Computed values

When Sr3LaIn4 [P4/mmm] is calculated with WC, the calculated electronic band gap is 0.00 eV.
We ran HSE12 on the (110) face of NbPt4Pd2 [C2/m] (10.7 Å thin film) and found that its calculated electronic band gap is 0.00 eV.
We ran HSE12s on a thin film exposing the (110) face of Ba3Zn2Ge4 (around 8 Å in thickness, indices relative to the ordered structure's axes, outermost Zn exchanged for Cd) and found that its calculated electronic band gap is 0.00 eV.
We ran hybrid DFT (HSE06) on the (10-11) surface of Ni2AuSn4 [R-3m] (10.9 Å film) and found that its calculated electronic band gap is 0.00 eV.